Simulation summary

[rev-vdW-DF2] BSe (space group R3m) (remark: doubtful: it includes the strain energy of another functional's geometry): energy of formation = -0.1 eV per atom
[PBEsol+DMFT] Rh₅Ni₄ intermetallic (space group I4/mmm), (101) face, 9.9 Å thick: largest lasting moment of a d shell in the paramagnet = 0.400 μB, largest instantaneous moment of a d shell = 1.308 μB, mass enhancement of the quasiparticles = 1.684
[SevenNet-l3i5 (machine-learned potential)] Mg5Pt2 (space group C2/c): energy of formation = -0.6 eV per atom
[HSE06] YCuSTe(010) slab (space group P2₁/c), 7.4 Å thick: electron affinity = 4.0 eV